ordered ZrIn0.5Al0.5 (I4/mmm), (100) surface plane, slab thickness = 8.6 Å by optPBE-vdW -> electron work function 3.97 eV